{"compound": "one P atom replacing one Si atom 1.9 Å under the Si-terminated (10-12) face of NbSi2", "method": "rev-vdW-DF2", "signed vertical distance of P above the clean slab's top atoms [angstrom]": -1.82, "off-centre displacement of the phosphorus atom [angstrom]": 0.09, "P–Si nearest-neighbour distance [angstrom]": 2.46, "P–Nb nearest-neighbour distance [angstrom]": 2.52, "Bader charge on P [e]": -1.03, "maximum atomic displacement d_max in the host [angstrom]": 0.07}
{"compound": "one Cu atom adsorbed on 6% biaxially tensile-strained free-standing pristine monolayer 1H-WSe2", "method": "r2SCAN+rVV10", "remark": "this method missed its lab check", "E_bind at the most favourable binding site, free-atom reference, positive when bound [eV]": 1.89, "saddle-point energy for passing through, measured from the free-atom limit [eV]": -1.21, "most favourable site energy per Cu atom relative to bulk Cu [eV]": 2.25, "formation energy of the pass-through transition state, referenced to bulk Cu [eV]": 2.92}
{"compound": "process AlF2(NH2)(g) + e⁻ → AlF(NH2)(g) + F⁺(g) + 2e⁻", "method": "B2GP-PLYP-D3(BJ)//ωB97X-D3(BJ)", "remark": "not checked against measurements", "thermochemical threshold at 0 K [eV]": 24.11}
{"compound": "gas-phase reaction GeCl3(NHEt) → GeHCl3 + HN=CHMe", "method": "transition-state theory on ωB97M-V//PBE0-D3(BJ)", "remark": "not checked against measurements", "decadic logarithm of k∞ in s⁻¹ at a temperature of 200 °C": -18.5, "decadic logarithm of k∞ in s⁻¹ at a temperature of 300 °C": -13.0, "decadic logarithm of k∞ in s⁻¹ at a temperature of 400 °C": -9.1}
{"compound": "a-InGaZnO (In:Ga:Zn = 4:2:3)", "system": "Ga atom (bonded to 5 O; 3.35 Å from the defect) at an O vacancy holding two H (charge +2; as one H on metal and a hydroxyl; the missing O was bonded to 2 In and 2 Ga; nearest metals Ga at 1.8 Å, Ga at 2.2 Å, In at 2.4 Å, In at 2.5 Å and Zn at 3.5 Å)", "method": "r2SCAN meta-GGA", "remark": "such values missed their lab check; a learned potential made the glass", "C_Q(⁷¹Ga) [MHz]": -17.3, "quadrupole asymmetry parameter η": 0.70}
{"compound": "F2 on an otherwise clean Cu(111) surface", "system": "coverage 1.14 per nm², reacted: split into 2 × F (on Cu), 1 F-F bond opened", "method": "vdW-DF2", "minimum F-Cu distance between adsorbate F and surface Cu [angstrom]": 2.07}
{"compound": "slab model of the orthorhombic Pca21 ZrO2 (011) surface (free-standing, 8 cation layers)", "system": "polar axis c, with 1 × (O replaced by N on the positive face and H⁺ added on the negative face) per 38 Å² cell", "method": "one-shot HSE06 on r2SCAN+rVV10 orbitals and geometries", "remark": "not checked against measurements; sensitive to the arrangement of H; the k-mesh can miss a band edge", "ionization energy at the positive polar face [eV]": 6.57, "E_vac − E_VBM at the negative polar surface [eV]": 6.36, "electron affinity (EA) on the face with positive polarisation charge [eV]": 1.73, "EA (negative polar face) [eV]": 1.52, "calculated electronic band gap (counting any surface states) [eV]": 4.8}
{"compound": "amorphous SiO2 with 4.1 OH per nm²", "system": "reaction [C2H3O2]* + Ru(EtCp)2 → EtCp* + [C2H3O2]Ru(EtCp) (Ru(EtCp)2 = bis(ethylcyclopentadienyl)ruthenium) at a full inhibitor layer of acetic acid (bound by AcOH + OH* → C2H3O2* + H2O; 3.4 per nm²), 1.45 nm² cell, gas at 10 Pa", "method": "transition-state theory on HSE06-D3(BJ)//r2SCAN+rVV10", "remark": "not checked against measurements; from a constrained structure, not a true saddle; one patch of a glass that a learned potential made; the slab has a lower form; with estimated vibrations", "lg(r_net / s⁻¹) per site, competing pathways excluded, T = 150 °C": -34.5, "lg(r_net / s⁻¹) per site, competing pathways excluded, T = 250 °C": -28.6, "lg(r_net / s⁻¹) per site, competing pathways excluded, T = 350 °C": -24.5}
{"compound": "3C-SiC", "space_group": "F-43m", "system": "vacancy on C's site, charge +2, no free-carrier scattering, 1e20 defects/cm³, 300 K, relaxation-time approximation", "method": "HSE06 (partly with r2SCAN force constants) + T-matrix and Boltzmann transport", "remark": "the same calculation in r2SCAN missed its lab check on dopants that give free carriers; the defect's scattering is probably a little low; may not be converged in the phonon mesh; from a small supercell, whose images affect the defect strongly; a lower structure may have been missed; this charge state may not be the stable one", "vibrational frequency below which modes carry 50% of the phonon heat flux [THz]": 2.1, "phonon MFP at 50% thermal conductivity accumulation [nm]": 2700}
{"compound": "Ge (Fd-3m) doped with 0.781 at.% substitutional Bi (3.4×10²⁰ cm⁻³)", "system": "periodic array of neutral dopants, at the undoped r2SCAN lattice, no spin-orbit coupling, conduction band edge taken at L", "method": "LAK on r2SCAN geometries", "remark": "not checked against measurements; the sampled k-points may miss some valleys", "E_F relative to the CB edge [eV]": 0.255}
{"compound": "isolated Be⁰–O⁰ atom pair", "system": "lowest electronic state found, head-on collision, by centre-of-mass energy", "method": "scalar-relativistic Hartree-Fock", "remark": "not checked against measurements", "minimum approach distance at an energy of 1000 eV [angstrom]": 0.1803, "minimum approach distance at an energy of 3000 eV [angstrom]": 0.0913}
{"compound": "zinc blende Si0.5Ge0.5", "system": "interstitial F (F_i), an ordered alloy, net spin 0 μB at charge +1 and 1 μB at charge 0", "method": "HISS", "remark": "the same atoms are lower as another defect; one charge is never the lowest (negative U); such values missed their lab check", "Franck–Condon relaxation energy in charge state +1 after a vertical transition from charge state 0 [eV]": 0.36, "Huang–Rhys S of the final charge state +1 after a vertical transition at the geometry of charge state 0": 16, "effective phonon energy at charge +1, +1/0 configuration coordinate [meV]": 22, "effective phonon energy at charge 0, +1/0 configuration coordinate [meV]": 17, "photoluminescence linewidth at 0 K for recombination of a valence-band hole with the defect in charge state 0 [eV]": 0.19}
{"compound": "a-InGaZnO4 (low density, 5.53 g/cc)", "system": "In atom (neighbours O at 2.05, 2.18, 2.20 and 2.31 Å; nearest metal Zn at 3.04 Å; 1.93 Å from the defect) with the most spin in its sphere at an O vacancy holding one H (charge 0; as H on metal; the missing O was bonded to 2 In and 1 Zn; nearest metals In at 1.9 Å, In at 2.3 Å, Zn at 2.4 Å, In at 3.2 Å and Zn at 3.3 Å)", "method": "HSE06 on r2SCAN geometries", "remark": "a learned potential made the glass; this form is never the stable one in HSE06", "spin-up minus spin-down s-electron count in the atomic PAW sphere [electrons]": 0.173, "p component of the local spin magnetization in the PAW sphere [electrons]": 0.098, "d-orbital spin population in the atom's PAW sphere [electrons]": 0.006}
{"compound": "pyrrole adsorbed on diamond(100)-(2×1), with one H on each dimer atom", "system": "coverage 0.99 per nm², intact", "method": "rev-vdW-DF2//r2SCAN+rVV10", "remark": "not checked against measurements", "E_ads (negative for stable adsorption) [eV]": -0.32}
{"compound": "isolated V⁰–Zr⁰ atom pair", "system": "lowest electronic state found, relative to the separate atoms", "method": "scalar-relativistic r2SCAN", "remark": "not checked against measurements", "energy relative to the separated atoms at R = 0.6 Å [eV]": 882.6, "energy relative to the separated atoms at R = 0.7 Å [eV]": 520.9, "energy relative to the separated atoms at R = 0.8 Å [eV]": 302.9}
{"compound": "amorphous HfO2 surface with an OH density of 6.7 nm⁻²", "system": "full inhibitor layer of ethanethiol (bound by EtSH + OH* → C2H5S* + H2O), 1.19 nm² cell, 3.3 molecules per nm²", "method": "optB88-vdW//r2SCAN+rVV10", "remark": "r2SCAN+rVV10 missed its lab check on layers' densities and losses; one patch of a glass that a learned potential made", "mean per-molecule reaction energy (ΔE) [eV]": -0.02, "ΔE for re-adding the most weakly bound molecule to the layer [eV]": 0.13}